Computed values

1. tetragonal-phase Hf0.5Zr0.5O2 with space group P42/nmc, clamped to the polar phase's (001) plane at +1% biaxial strain, in its own lowest orientation, one quasi-random Hf16Zr16O64 cell: r2SCAN+rVV10 effective coordination number (ECN) of Hf 6.1, mean Hf bond length 2.129 Å, effective coordination number (ECN) of Zr 6.2, mean Zr bond length 2.144 Å, effective coordination number (ECN) of O 3.1, mean O bond length 2.137 Å